Computed values

- Ba2Sr2SbBr5 (Immm): DFT (LDA) (remark: doubtful: it includes the strain energy of another functional's geometry) energy of mixing from Sr4SbBr5 and Ba4SbBr5 in the C2/m structure -25.45 meV/atom